Simulation summary

[G₀W₀@r2SCAN] TlBaF₅ [Pbcm, no. 57]: calculated smallest vertical QP gap minus fundamental QP gap (G₀W₀ without e–h interaction) = 0.06 eV
[r²SCAN] Mg₃(BO₃)₂ (magnesium orthoborate) [R3̄c, no. 167]: magnetic moment per atom = 0.00 μB per atom
[r²SCAN] Nb2MoO6 [P21/c]: largest local moment = 1.03 μ_B, volume magnetization μ_0M = 0.00 T, min(E_non-FM) − E_FM = -53.7 meV per magnetic atom
[r2SCAN+rVV10] HgReCl6 [C2], (13-3) surface: γ_surf = 0.23 J/m^2
[r2SCAN+U] BaCoInO₄ [P2₁2₁2₁, no. 19]: calculated bandgap = 1.70 eV
[r²SCAN] Sr₃TaO₅ [R3̄, no. 148]: largest local moment = 0.03 μ_B
[r2SCAN+rVV10] SiTeS4 [P-1]: enthalpy of formation = -0.28 eV atom⁻¹
[HSE06 fit to orders, Monte Carlo] Na₆Co₂O₅ [P4₂/mnm, no. 136], transition: Néel: antiferromagnetic ordering temperature T_N by HSE06 total-energy mapping = 41 K